Calculated properties

When the (001) surface plane of scheelite LaNbO4 (8.6 Å film) is calculated with SevenNet-0 (machine-learned potential), the surface formation energy is 0.63 J m⁻².

We ran PBEsol on the (010) surface plane of orthorhombic GeO4Si in #65 (9.2 Å film) and found that its surface formation energy is 1.24 J m⁻².

We ran PET-OMat-S (machine-learned potential) on the (100) surface of SnPb2Ge3 in I-4m2 (4.5 Å film) and found that its surface formation energy is 0.46 J m⁻².

We ran SCAN on the (100) surface of TaNbN2 in Amm2 (10.3 Å film) (remark: doubtful: it includes the strain energy of another functional's geometry) and found that its surface formation energy is 3.29 J m⁻².

When the (001) surface plane of monoclinic PdSSe in #14 (5.7 Å film) is calculated with PET-OMAD-S (machine-learned potential), the surface formation energy is 0.65 J m⁻².

When the (010) surface of TiWSi4 in Amm2 (6.7 Å film) is calculated with PET-OMAD-S (machine-learned potential), the surface formation energy is 2.07 J m⁻².

When the (110) surface plane of tetragonal ruthenium nickel germanide (RuNiGe2) in #123 (8.5 Å film) is calculated with PBE (remark: doubtful: it includes the strain energy of another functional's geometry), the surface formation energy is 0.62 J m⁻².

We ran WC on the (110) surface of PdSn4 in Ccce (11.2 Å film) (remark: doubtful: it includes the strain energy of another functional's geometry) and found that its surface formation energy is 0.75 J m⁻².

When the (100) surface plane of tetragonal HfO2 (8.9 Å film) is calculated with revPBE (remark: doubtful: it includes the strain energy of another functional's geometry), the surface formation energy is 1.29 J m⁻².

We ran PBEsol on the (001) surface of CaMgO4 in P21/c (5.2 Å film) and found that its surface formation energy is 0.70 J m⁻².

We ran PBEsol on the (11-20) surface plane of trigonal lithium calcium gallium arsenide (LiCaGaAs2) in #156 (6.2 Å film) and found that its surface formation energy is 0.70 J m⁻².

When the (100) surface plane of orthorhombic intermetallic TiW in #65 (7.8 Å film) is calculated with PBEsol, the surface formation energy is 2.86 J m⁻².

When the (100) surface plane of tetragonal cadmium oxide (CdO) in #136 (9.2 Å film) is calculated with PBEsol, the surface formation energy is 0.55 J m⁻². As measured, CdO (Fm-3m) has a mean surface energy of 0.5 J/m² (rough surface enthalpy from heat of dissolution of powder, heat of solution calorimetry).

When the (111) surface of Ni in Fm-3m (6.0 Å film) is calculated with PBEsol, the surface formation energy is 2.30 J m⁻². When Ni (Fm-3m) is measured, the mean surface energy is 1.81 J/m² (at the melting point).

We ran LDA on the (110) surface plane of tetragonal hafnium zirconium oxide (HfZrO4) in #88 (5.3 Å film) and found that its surface formation energy is 2.01 J m⁻².

When the (11-20) surface plane of rhombohedral C2SiSn in #160 (10.0 Å film) is calculated with PET-OMat-S (machine-learned potential), the surface formation energy is 1.75 J m⁻².